According to HSE06, C substituting for O, with extra H, close to the interface of amorphous Al2O3 with bixbyite-type In2O3(001) (0.4 Å into the amorphous Al2O3 from interface 1) (remark: one site in one model; includes a wider rearrangement of the stack; not checked against measurements) has a H binding energy at fixed charge state q = +3 (free-atom reference, positive = bound) of 3.10 eV, a H binding energy at fixed charge state q = +2 (free-atom reference, positive = bound) of 2.85 eV, a H binding energy at fixed charge state q = +1 (free-atom reference, positive = bound) of 2.85 eV and a H binding energy at fixed charge state q = 0 (free-atom reference, positive = bound) of 3.83 eV.

At the HSE06 level, C replacing O, plus added H, near the interface of an amorphous Al2O3 layer on amorphous InGaZnO4 (6.3 Å into the amorphous InGaZnO4 from interface 2) (remark: one site in one model; the defect moves or rebonds away from this site; an unsure charge correction; its depth differs with its charge; the passivant doesn't stay bonded at the defect; not checked against measurements) shows a dissociation energy for release of a free H atom, E_F = E_VBM of a-InGaZnO4 of 4.83 eV, a dissociation energy for release of a free H atom, E_F at midgap of a-InGaZnO4 of 3.52 eV and a binding energy E_b referenced to an isolated H atom, positive for a bound state, for the Fermi level at the conduction band minimum of amorphous InGaZnO4 of 2.21 eV.

At the HSE06 level, substitutional C on the O site plus added H near the a-SiO2/a-InGaZnO4 heterointerface (interface model 2) (6.6 Å into the amorphous InGaZnO4 from interface 1) (remark: one site in one model; includes a wider rearrangement of the stack; an unsure charge correction; the defect moves or rebonds away from this site; its depth differs with its charge; not checked against measurements) shows a H binding energy at fixed charge state q = +4 (free-atom reference, positive = bound) of 2.72 eV.

At the HISS level, a Si vacancy with added H near the interface of SiO2 on Si(001) (model 3) (3.4 Å into the Si from interface 1) (remark: one site in one model; includes a wider rearrangement of the stack; its rebonding leaves an atom further out short of a bond; not checked against measurements) shows a H binding energy at fixed charge state q = -1 (free-atom reference, positive = bound) of 3.06 eV and a hydrogen binding energy referenced to the free atom for a Fermi level at the silicon conduction band edge (positive when bound) of 3.06 eV.

According to HSE06, an O vacancy with added H near the interface of orthorhombic Hf0.5Zr0.5O2(100) on amorphous Al2O3 (0.7 Å into the amorphous Al2O3 from interface 1) (remark: one site in one model; not checked against measurements) has a H binding energy at fixed charge state q = +1 (free-atom reference, positive = bound) of 3.74 eV and a binding energy (positive if bound) relative to a free H atom (Fermi level at the CBM of orthorhombic Hf0.5Zr0.5O2) of 2.93 eV.

At the HSE06 level, W on Ga's site with added H near the interface of amorphous Al2O3 on amorphous InGa3Zn2O8 (6.4 Å into the amorphous InGa3Zn2O8 from interface 1) (remark: one site in one model; includes a wider rearrangement of the stack; an unsure charge correction; not checked against measurements) shows a H binding energy at fixed charge state q = +3 (free-atom reference, positive = bound) of 3.45 eV, a dissociation energy for release of a free H atom, E_F = E_VBM of a-InGa3Zn2O8 of 5.91 eV, a dissociation energy for release of a free H atom, E_F at midgap of a-InGa3Zn2O8 of 4.47 eV and a binding energy E_b referenced to an isolated H atom, positive for a bound state, for the Fermi level at the conduction band minimum of amorphous InGa3Zn2O8 of 3.25 eV.

According to HSE06, an N DB (two Si backbonds) + H near the Si3N4/Si(001) interface (3.1 Å into the amorphous Si3N4 from interface 1) (remark: one site in one model; a lower structure may be missing; not checked against measurements) has a H binding energy at fixed charge state q = 0 (free-atom reference, positive = bound) of 4.84 eV, a dissociation energy to release a free H atom with the Fermi level at the VBM of Si (positive if bound) of 4.40 eV, a H binding energy with respect to the isolated atom, Fermi energy at the centre of the Si band gap (positive if binding is favourable) of 3.84 eV and a hydrogen binding energy referenced to the free atom for a Fermi level at the silicon conduction band edge (positive when bound) of 3.27 eV.

At the HISS level, the H-decorated V_O near the interface between the (001) face of monoclinic HfO2 and amorphous SiO2 (0.7 Å into the monoclinic HfO2 from interface 1) (remark: one site in one model; the defect moves or rebonds away from this site; the passivant doesn't stay bonded at the defect; a nearby site is lower; a lower state of another sort isn't counted; its depth differs with its charge; not checked against measurements) shows a H binding energy at fixed charge state q = +2 (free-atom reference, positive = bound) of 0.33 eV.

According to HISS, Mg on Ga's site with added H near the interface of Al2O3 on Al0.25Ga0.75N(0001) (3.5 Å into the Al0.25Ga0.75N from interface 1, the Ga face, (0001), of Al0.25Ga0.75N against Al2O3) (remark: one site in one model; its depth differs with its charge; not checked against measurements) has a H binding energy at fixed charge state q = 0 (free-atom reference, positive = bound) of 3.98 eV, an energy cost of removing the bound H as a free atom with the Fermi energy at the valence band edge E_v of Al0.25Ga0.75N of 3.43 eV, an E_bind(H) (isolated-atom reference, exothermic positive, E_F at midgap of Al0.25Ga0.75N) of 2.64 eV and a H binding energy E_b (free-atom reference, positive if bound, E_F at the Al0.25Ga0.75N CBM) of 0.34 eV.

At the HSE06 level, Mg replacing Ga, plus added H, near the interface of an amorphous HfO2 layer on amorphous InGaZnO4 (3.1 Å into the amorphous InGaZnO4 from interface 1) (remark: one site in one model; includes a wider rearrangement of the stack; not checked against measurements) shows a binding energy E_b referenced to an isolated H atom, positive for a bound state, for the Fermi level at the conduction band minimum of amorphous InGaZnO4 of 3.46 eV.

At the r2SCAN level, C replacing O, plus added H, near the interface of an amorphous HfO2 layer on amorphous InGa3Zn2O8 (6.8 Å into the amorphous InGa3Zn2O8 from interface 2) (remark: one site in one model; includes a wider rearrangement of the stack; not checked against measurements) shows a H binding energy at fixed charge state q = +2 (free-atom reference, positive = bound) of 2.07 eV, a H binding energy at fixed charge state q = +1 (free-atom reference, positive = bound) of 4.04 eV, a H binding energy at fixed charge state q = 0 (free-atom reference, positive = bound) of 3.20 eV and a H binding energy at fixed charge state q = -1 (free-atom reference, positive = bound) of 4.17 eV.

At the HSE06 level, an N vacancy plus H close to the interface between Si3N4 and a polar face of GaN (5.1 Å into the amorphous Si3N4 from interface 1, the Ga face, (0001), of GaN against Si3N4) (remark: one site in one model; includes a wider rearrangement of the stack; the carrier is trapped on other atoms nearby; the passivant doesn't stay bonded at the defect; its rebonding leaves an atom further out short of a bond; its depth differs with its charge; not checked against measurements) shows a H binding energy at fixed charge state q = +2 (free-atom reference, positive = bound) of 4.75 eV.

At the HSE06 level, a Si vacancy with added H near the interface of SiO2 on 4H-SiC(11-20) (2.3 Å into the 4H-SiC from interface 1) (remark: one site in one model; the defect moves or rebonds away from this site; a broken-symmetry spin state; the passivant doesn't stay bonded at the defect; its rebonding leaves an atom further out short of a bond; its depth differs with its charge; not checked against measurements) shows a H binding energy at fixed charge state q = 0 (free-atom reference, positive = bound) of 3.72 eV.

At the HSE06 level, V_O + H near the interface of amorphous SiO2 on beta-Ga2O3(-201) (1.0 Å into the β-Ga2O3 from interface 1) (remark: one site in one model; the passivant doesn't stay bonded at the defect; its depth differs with its charge; not checked against measurements) shows a H binding energy at fixed charge state q = +2 (free-atom reference, positive = bound) of 1.18 eV.